dissociation of adsorbed MoO2F2 into adsorbed MoO2F and F on Si-precovered Mo(110) (10.7 Si atoms per nm²), 1.12 nm² cell | harmonic transition-state theory on optB88-vdW//rev-vdW-DF2 (remark: the same calculation in rev-vdW-DF2 missed its lab check on clean surfaces' barriers; no saddle, as the path falls straight to the products; may be too fast, as any rise to the separated fragments isn't counted) | log10 of the reaction probability per collision from the gas (300 °C) 0.0